First-principles data

r2SCAN gives Pb substituting for Sn (site 6 of 7) in Sn7GeSi6 (space group R3m) (1 in 21) a DOS within ~0.4 eV of EF of 0.147 states/eV per atom. PBEsol predicts that tetragonal MoSn2O6 (space group P42/mnm, no. 136) (remark: doubtful: the moment doesn't fit the electron count, so bands are partly filled on this k-mesh) has a DOS within ~0.4 eV of EF of 0.348 states/eV per atom, a spin polarization near EF of 27.24 % and a maximum atom-resolved spin moment of 0.708 μB. HSE06 gives tetragonal SrCuO2 a DOS within ~0.4 eV of EF of 0.142 states/eV per atom. PBEsol gives tetragonal La2Ir3PdSi4 (space group P-4m2, no. 115) a DOS within ~0.4 eV of EF of 0.610 states/eV per atom.